First-principles data

gaseous ReF3
functional: r2SCAN-D4//PBE0-D3(BJ)
energy of the quintet relative to the triplet: 17.3 kJ/mol
energy of the broken-symmetry singlet relative to the triplet: 29.6 kJ/mol

MoO(OH)(ads) → MoO2(ads) + H(ads) on hexagonal MoSi2(10-11) (Si termination)
functional: RPBE//rev-vdW-DF2
activation barrier from the adsorbed reactant: 0.71 eV

bare a-InGaZnO4 surface, O atom (in C5HF6O2; bonded to C, and to Zn of the surface) of reacted hexafluoroacetylacetone (enol) (split into C5HF6O2 (on In and Zn) and H (on O)), coverage 0.86 × 10¹⁴ cm⁻²
functional: r2SCAN ΔSCF on r2SCAN+rVV10 geometries
remark: not checked against measurements; one small patch, and a learned potential made the glass; other products may be lower
core-level O 1s binding-energy shift (relative to O bonded to C in gaseous Hhfac): -0.62 eV
initial-state part of the O 1s shift (relative to O bonded to C in gaseous Hhfac): 0.82 eV
final-state (screening) part of the O 1s shift (relative to O bonded to C in gaseous Hhfac): -1.44 eV

intermediate species in the formation of MoH(O)(BH2O)I2 from MoO2I2 and BH3 by gas-phase addition, singlet spin state, old bonds retained alongside the new
functional: r2SCAN-D4//ωB97X-D3(BJ)
remark: not checked against measurements
enthalpy at 298 K relative to the separated reactants: -95.4 kJ/mol

bare TiN(100), reaction [C5H9O2]* + Ru(EtCp)2 → EtCp* + [C5H9O2]Ru(EtCp)* (Ru(EtCp)2 = bis(ethylcyclopentadienyl)ruthenium) at a full inhibitor layer of pivalic acid (bound by tBuCOOH → C5H9O2* + ½ H2; 3.9 per nm²), less one molecule per cell,, 1.78 nm² cell, gas at 10 Pa
functional: transition-state theory on rev-vdW-DF2//r2SCAN+rVV10
remark: not checked against measurements; a lower path may exist; a structure isn't fully relaxed; from a constrained structure, not a true saddle; its electronic state is in doubt; the final products' energy is unknown; with estimated vibrations
log10 of the net rate per site in s⁻¹, ignoring competing reactions (150 °C): -84.4
log10 of the net rate per site in s⁻¹, ignoring competing reactions (250 °C): -68.5
log10 of the net rate per site in s⁻¹, ignoring competing reactions (350 °C): -57.6

4H-carborundum, hafnium on the silicon site, 4H polytype, charge 0, on the Si site with 4 C at 1.88 to 1.89 Å, atom: C with 3 Si at 1.85 Å and 1 Hf at 2.09 Å, 2.1 Å from the defect
functional: PBEsol ΔSCF on r2SCAN geometries
remark: such values missed their lab check
core-level C 1s binding-energy shift (relative to the same site in the perfect crystal): -0.58 eV
core-level C 1s binding-energy shift (relative to the mean over C's sites in the perfect crystal): -0.60 eV

(101) face of alpha-cristobalite SiO2 carrying 4.9 hydroxyls per square nanometre as single silanols, C atom (in C6H16NSi; bonded to 2 H, N and C; one of 2 alike) of the adsorbed product of the step O-H* + SiMe3(NEt2) → O-SiMe2(NEt2)* + CH4, coverage 0.61 × 10¹⁴ cm⁻²
functional: r2SCAN ΔSCF on r2SCAN+rVV10 geometries
remark: not checked against measurements; the product may have lower forms
core-level C 1s binding-energy shift (relative to C bonded to 2 H, N and C in gaseous SiMe3(NEt2)): 0.00 eV
initial-state part of the C 1s shift (relative to C bonded to 2 H, N and C in gaseous SiMe3(NEt2)): 0.68 eV
final-state (screening) part of the C 1s shift (relative to C bonded to 2 H, N and C in gaseous SiMe3(NEt2)): -0.68 eV

amorphous ternary oxide containing indium and gallium in a mole ratio of 1 to 5, O atom (bonded to 3 Ga; 2.91 Å from the defect) at an O vacancy holding one H (charge +1; as H on metal; the missing O was bonded to 1 In and 2 Ga; nearest metals Ga at 1.8 Å, In at 2.2 Å, Ga at 2.3 Å, Ga at 3.4 Å and Ga at 3.7 Å)
functional: DFT (r2SCAN)
remark: such values missed their lab check; a learned potential made the glass
quadrupole coupling C_Q of ¹⁷O: 6.60 MHz
field-gradient asymmetry η: 0.28

the gas-phase dissociative ionization e⁻ + GaH2(OEt) → GaH(OEt) + H⁺ + 2 e⁻
functional: r2SCAN-D4//ωB97X-D3(BJ)
remark: not checked against measurements
thermochemical threshold energy at 0 K: 16.85 eV

aqueous conversion of [Ni(C8H4O4)(H2O)5] (octahedral, triplet, ligand bound by 1 carboxyl O) to [Ni(C8H4O4)(H2O)4] (octahedral, triplet, ligand bound by 2 carboxyl O), balanced by liquid water; ligand, in any protonation state: phthalate
functional: PBE0-D3(BJ)/SMD//B3LYP-D4 with no outer waters
remark: not checked against measurements
standard Gibbs energy change at 25 °C: 8.3 kJ/mol

vapor-phase conversion of WF6 and AlH(CH3)2 into WHF5 and Al(CH3)2F by exchange of ligands
functional: ωB97M-V//ωB97X-D3(BJ)
Eckart tunneling factor at the highest transition state (100 °C): 1
Eckart tunneling factor at the highest transition state (200 °C): 1
Eckart tunneling factor at the highest transition state (300 °C): 1
Eckart tunneling factor at the highest transition state (400 °C): 1

OH-covered Cu2O(100) (5.6 bridging OH per nm²), a model for native Cu oxide, reaction Ru(EtCp)2 → C14H17Ru* + H* (by C-H scission, and then H2O leaves to the gas; Ru(EtCp)2 = bis(ethylcyclopentadienyl)ruthenium) at a full inhibitor layer of ethanol (bound by EtOH + OH* → C2H5O* + H2O; 5.6 per nm²), less one molecule per cell,, 1.43 nm² slab cell, gas phase at 10 Pa
functional: transition-state theory on r2SCAN+rVV10
remark: not checked against measurements; from a constrained structure, not a true saddle; the highest top is that of the by-product's leaving; with estimated vibrations
Arrhenius activation energy of the reaction from the adsorbed state (250 °C): 1.76 eV
log10 of the prefactor of the reaction from the adsorbed state in s⁻¹ (250 °C): 14.0
log10 of the rate constant of the reaction from the adsorbed state in s⁻¹ (250 °C): -2.9
log10 of the reaction probability per collision (250 °C): -14.8

amorphous Hf2Si2O5N2, reaction Si-O + H2O → Si-OH + H-O of one molecule with one Si-O bond, at one 1.59 Å bond picked as typical, with the attacked Si bonded to 4 O, and the leaving O to 1 Si and 1 Hf at an angle of 129° to the bond
functional: r2SCAN on r2SCAN+rVV10 geometries
remark: the same calculation in r2SCAN+rVV10 missed its lab check on reaction energies; a learned potential made the glass; other bonds change too; the search is unsure in glasses with a metal; the attacked bond doesn't fully break
reaction energy (from the free gas and the empty glass, negative if favourable): 0.38 eV

Al(CH3)2Cl2(ads) on CoAl(110) with Al/Co termination
functional: optB88-vdW//rev-vdW-DF2
remark: the same calculation in rev-vdW-DF2 missed its lab check; a bond is so stretched that an adsorbate may be little more than its pieces; a pose with a barely broken bond is lower; some starts fell apart, so it may be short-lived
formation energy (against Al(s), CH4(g), HCl(g) and H2(g)): -3.24 eV

CH2C(CH)CH2 on the (0001) surface of ruthenium precovered with 12.6 oxygen atoms per nm², 1.59 nm² surface supercell
functional: optB88-vdW//rev-vdW-DF2
remark: the same calculation in rev-vdW-DF2 missed its lab check on clean surfaces
formation energy (against CH4(g) and H2(g)): 4.68 eV

amorphous ternary oxide containing indium and zinc in a mole ratio of 5 to 1, In atom (bonded to 6 O; to 5 O without the defect; 3.98 Å from the defect) at interstitial H (charge -1; as H on metal; nearest metals In at 1.9 Å, In at 1.9 Å, In at 2.1 Å, In at 3.0 Å and In at 3.2 Å)
functional: HSE06 on r2SCAN geometries
remark: such values missed their lab check, which had only other elements; a learned potential made the glass; usually not the lowest form at this charge
quadrupole coupling C_Q of ¹¹⁵In: 254 MHz

gaseous SnCl4, name: tin tetrachloride
functional: binary-encounter-Bethe (BEB) theory on Hartree-Fock orbitals with an ωB97M-V threshold
remark: not checked against measurements
total electron-impact ionization cross section at 15 eV: 1.37 Å²
total electron-impact ionization cross section at 20 eV: 5.22 Å²
total electron-impact ionization cross section at 30 eV: 10.3 Å²
total electron-impact ionization cross section at 50 eV: 14.3 Å²
total electron-impact ionization cross section at 70 eV: 15.0 Å²
total electron-impact ionization cross section at 100 eV: 14.3 Å²

O vacancy near the amorphous HfO2/amorphous SiO2 interface, 2.7 Å into the amorphous HfO2 from interface 1, total charge 0, reaction: the O vacancy + H2 → 2 H on its cations
functional: hybrid DFT (HSE06)
remark: one path at one site in one model; an end point may not be fully relaxed; the path dips below its end; not checked against measurements
energy of the final state relative to the neutral site alone and H2 in the gas: -1.11 eV

reaction hfac* → CHC(CF3)O* + CF3CO* on Ir(111), hfac: hexafluoroacetylacetonate
functional: r2SCAN+rVV10//rev-vdW-DF2
remark: the same calculation in rev-vdW-DF2 missed its lab check
activation barrier from the adsorbed reactant: 0.55 eV

bare Cu(111), reaction [C6H13S]* + Ru(EtCp)2 → EtCp* + [C6H13S]Ru(EtCp) (Ru(EtCp)2 = bis(ethylcyclopentadienyl)ruthenium) at a full inhibitor layer of hexanethiol (bound by HexSH → C6H13S* + ½ H2; 6.1 per nm²), less one molecule per cell,, 1.48 nm² cell, gas at 10 Pa
functional: transition-state theory on rev-vdW-DF2//r2SCAN+rVV10
remark: not checked against measurements; a lower path may exist; an inhibitor lifts off the surface, over an unknown barrier; from a constrained structure, not a true saddle; with estimated vibrations
log10 of the rate constant of the reaction from the adsorbed state in s⁻¹ (250 °C): -46.2

Cl substituting for Ru at the Σ5 (310)[001] symmetric tilt grain boundary in RuAl with the CsCl structure, substitutional at a Ru site 1.2 Å from the GB plane, one solute per 0.84 nm²
functional: DFT (r2SCAN)
remark: not checked against measurements
segregation energy from a substitutional site in bulk RuAl (negative if bound): -0.21 eV

β-brass (CuZn)
functional: rev-vdW-DF2
remark: not checked against measurements; has imaginary modes
harmonic free energy of formation at 200 °C: -0.091 eV/atom
harmonic free energy of formation at 300 °C: -0.092 eV/atom
harmonic free energy of formation at 400 °C: -0.092 eV/atom

amorphous In-Ga-Zn oxide (In:Ga:Zn = 3:1:2), O atom (bonded to 2 In and 1 Zn; 3.34 Å from the defect) at interstitial H (charge -1; as a hydroxyl; nearest metals Zn at 2.3 Å, Zn at 2.5 Å, In at 2.8 Å, In at 2.8 Å and Zn at 2.9 Å)
functional: LAK on r2SCAN geometries
remark: such values missed their lab check; a learned potential made the glass; it may ionize in a larger cell; metals trap two of the electrons, and in HSE06 such forms are almost never as stable as charge +1
quadrupole coupling C_Q of ¹⁷O: -2.22 MHz

bare W(110) surface, reaction HfCp(NMe2)3 → C11H22HfN3* + H* (by C-H scission; HfCp(NMe2)3 = (cyclopentadienyl)tris(dimethylamido)hafnium), 1.13 nm² slab cell, gas phase at 10 Pa
functional: transition-state theory on r2SCAN+rVV10
remark: this method missed its lab check on sticking probabilities; crowded by its periodic images
log10 of the reverse rate constant in s⁻¹ (250 °C): 1.8
log10 of the reaction probability per collision (250 °C): 0.0